Calculated properties

Formula & Case & Functional & Remark & ΔE$_{seg}$,FS from substitutional bulk Cu, minimum-energy site on either fracture surface, negative if bound [eV] \\
\hline
In at the [$\bar{1}$11] Σ13 (431) symmetric tilt grain boundary in fcc Cu & one solute atom per 0.98 nm² & r²SCAN & not checked against measurements & -1.37 \\